First-principles data

[r2SCAN] zinc-blende CdTe, V_Cd–Br_Te complex, charge -1: Bader charge of Te (mean over 3 atoms 3.4 Å from the defect's centre) = -0.52 e, Bader charge of Cd (mean over 3 atoms 3.6 Å from the defect's centre) = 0.67 e, Bader charge of Cd (mean over 4 atoms 4.8 Å from the defect's centre) = 0.58 e, Bader charge of Te (mean over 3 atoms 5.7 Å from the defect's centre) = -0.59 e, Bader charge of Cd (mean over 3 atoms 5.8 Å from the defect's centre) = 0.58 e